DFT results

RuTiCa<sub>2</sub>O<sub>6</sub> (No. 123)
functional: GGA-PBEsol
formation energy from the elements: -2.5 eV per atom

HfGe2SiO8 (Pmmm)
functional: r²SCAN
remark: doubtful: it includes the strain energy of another functional's geometry
formation energy from the elements: -2.5 eV per atom

SnTaW<sub>2</sub>S<sub>8</sub> (No. 187)
functional: LDA
remark: doubtful: it includes the strain energy of another functional's geometry
formation energy from the elements: -0.8 eV per atom

Ni<sub>5</sub>SrP<sub>3</sub> (No. 63)
functional: GGA-PBE
formation energy from the elements: -0.7 eV per atom

monoclinic KO3Cl (P21/m)
functional: TPSS
remark: doubtful: it includes the strain energy of another functional's geometry
formation energy from the elements: -0.7 eV per atom
measured: formation enthalpy -397.73 kJ/mol (298.15 K)

Sn<sub>3</sub>BaO<sub>4</sub> (No. 8)
functional: LDA
formation energy from the elements: -1.8 eV per atom

ZnCdMgO<sub>3</sub> (No. 156)
functional: GGA-PBEsol
formation energy from the elements: -1.7 eV per atom

tetragonal TiBaO<sub>3</sub>
functional: LDA
formation energy from the elements: -3.8 eV per atom
measured: formation enthalpy -1659.8 kJ/mol (298 K)